DFT results

Ti4Ir3PtGe4 in P-43m by r²SCAN => density 9.958 g/cm³, mean distance to the nearest neighbour 2.562 Å, lattice constant a 5.935 Å, mean distance from Pt to its 8 nearest neighbours 2.598 Å, mean distance from Ir to its 8 nearest neighbours 2.561 Å
As2 Br1 O4 Sm1 in P4/mmm by PBEsol => density 6.358 g/cm³, mean distance to the nearest neighbour 2.227 Å, lattice constant a 3.652 Å, lattice constant c 8.697 Å, mean distance from the As site to its 4 nearest neighbours 2.036 Å